DFT results

amorphous SiOCN with 11% H (modelled as Si40O40N18C10H14), reaction Si-O + HBr → Si-Br + H-O of one molecule with one Si-O bond, at one 1.62 Å bond picked as typical, with the attacked Si bonded to 3 O and 1 N, and the leaving O to 2 Si at an angle of 120° to the bond, with the molecule beside it, before it reacts | r²SCAN+rVV10 (remark: the glass is a bond-switching model) | leaving-group distance d(Si–O_lg) at the attacked Si 1.62 Å | separation between the Si under attack and the incoming molecule's Br 4.32 Å | distance between the Br of the molecule and the transferred H 1.45 Å | leaving O–transferred H separation 3.82 Å